the gas-phase reaction Ag(OEt) → AgH + MeCHO / ωB97M-V//PBE0-D3(BJ) (remark: not checked against measurements) / reaction enthalpy at 298 K: 22.5 kJ/mol / Gibbs energy of reaction at 298 K and 1 bar: -19 kJ/mol / Gibbs energy of reaction at 500 K and 1 bar: -48 kJ/mol / Gibbs energy of reaction at 700 K and 1 bar: -77 kJ/mol
gas-phase ligand exchange between TiF₄ and AlCl₃ to form TiClF₃ and AlCl₂F / ωB97M-V//ωB97X-D3(BJ) (remark: not checked against measurements) / reaction enthalpy at 298 K: 5.8 kJ/mol / Gibbs energy of reaction at 100 °C and 1 bar: -1.7 kJ/mol / Gibbs energy of reaction at 200 °C and 1 bar: -3.7 kJ/mol / Gibbs energy of reaction at 300 °C and 1 bar: -5.7 kJ/mol / Gibbs energy of reaction at 400 °C and 1 bar: -7.8 kJ/mol
gas-phase oxidative addition Rh(EtCp) + HCl → RhH(EtCp)Cl / r2SCAN-D4//ωB97X-D3(BJ) (remark: the same calculation in ωB97M-V missed its lab check on transition metals' reaction enthalpies) / reaction enthalpy at 298 K: -245.0 kJ/mol
gas-phase reaction Zn(NHtBu)2 → Zn(NH2)(NHtBu) + Me2C=CH2 / ωB97M-V//PBE0-D3(BJ) (remark: not checked against measurements) / reaction enthalpy at 298 K: 61.9 kJ/mol / Gibbs energy of reaction at 298 K and 1 bar: 4 kJ/mol / Gibbs energy of reaction at 500 K and 1 bar: -39 kJ/mol / Gibbs energy of reaction at 700 K and 1 bar: -81 kJ/mol
gas-phase reaction SnMe3(NEtMe) → SnMe3(NHMe) + C2H4 / ωB97M(2)//PBE0-D3(BJ) (remark: not checked against measurements) / reaction enthalpy at 298 K: 81.6 kJ/mol
gas-phase ligand exchange Ti(N(CH3)2)4 + Si2H6 → TiH(N(CH3)2)3 + CH3N(CH3)SiH2SiH3 / ωB97M-V//ωB97X-D3(BJ) (remark: not checked against measurements) / reaction enthalpy at 298 K: 49.5 kJ/mol / Gibbs energy of reaction at 100 °C and 1 bar: 41.4 kJ/mol / Gibbs energy of reaction at 200 °C and 1 bar: 38.7 kJ/mol / Gibbs energy of reaction at 300 °C and 1 bar: 35.9 kJ/mol / Gibbs energy of reaction at 400 °C and 1 bar: 33.0 kJ/mol
the gas-phase protolysis Zn(C2H5)2 + HCl → Zn(C2H5)Cl + C2H6 / PBE0-D3(BJ)//ωB97X-D3(BJ) / reaction enthalpy at 298 K: -171.3 kJ/mol
gas-phase reaction Si(CH3)3(OH) → Si(CH3)2(OH) + CH3 / ωB97M-V//PBE0-D3(BJ) (remark: not checked against measurements) / reaction enthalpy at 298 K: 398.7 kJ/mol
gas-phase reaction AlCl2(OiPr) → AlHCl2 + Me2CO / r2SCAN-D4//PBE0-D3(BJ) (remark: not checked against measurements) / reaction enthalpy at 298 K: 178.3 kJ/mol
the gas-phase reaction Al(iPr-amd)(C2H5)2 → Al(CH3CH(CH3)NC(CH2)NCH(CH3)CH3)(C2H5) + C2H6, iPr-amd: N,N'-diisopropylacetamidinate / RPBE//PBE0-D3(BJ) (remark: not checked against measurements) / reaction enthalpy at 298 K: 97.4 kJ/mol
gas-phase reaction Ru(cymene)(chd) → Ru(cyclo[C(CH3)CHCHC(CHCH3)CHCH])(chd) + CH3, chd: 1,3-cyclohexadiene, cymene: p-cymene / RPBE//PBE0-D3(BJ) (remark: not checked against measurements) / reaction enthalpy at 298 K: 264.9 kJ/mol
the gas-phase reaction MoOCl4 + cyclo[OSiH2OSiH2] → MoO(OSiH2OSiH2Cl)Cl3, second reactant: a molecular model of a siloxane ring of two Si; surface modeled: silica / r2SCAN-D4//ωB97X-D3(BJ) (remark: not checked against measurements; the new group bends back onto the metal, which a surface may not allow) / reaction enthalpy at 298 K: -148.1 kJ/mol
gas-phase reaction Mo(CH2CHCH2)Cp(CO)2 → Mo(CH2CHCH2)(CO)2 + Cp / optB88-vdW//PBE0-D3(BJ) (remark: not checked against measurements; a ground state's spin is unsure) / reaction enthalpy at 298 K: 448.4 kJ/mol
the gas-phase ligand exchange MoCl4 + Al(CH3)3 → Mo(CH3)Cl3 + Al(CH3)2Cl / ωB97M-V//ωB97X-D3(BJ) (remark: not checked against measurements) / reaction enthalpy at 298 K: -65.9 kJ/mol / Gibbs energy of reaction at 100 °C and 1 bar: -71.9 kJ/mol / Gibbs energy of reaction at 200 °C and 1 bar: -74.0 kJ/mol / Gibbs energy of reaction at 300 °C and 1 bar: -76.3 kJ/mol / Gibbs energy of reaction at 400 °C and 1 bar: -78.6 kJ/mol
the gas-phase reaction SnMe3(NiPr2) → SnMe3(NHiPr) + propene / ωB97M(2)//PBE0-D3(BJ) (remark: not checked against measurements) / reaction enthalpy at 298 K: 64.3 kJ/mol
the gas-phase reaction CHICO → CHCO + I / ωB97M-V//PBE0-D3(BJ) / reaction enthalpy at 298 K: 220.0 kJ/mol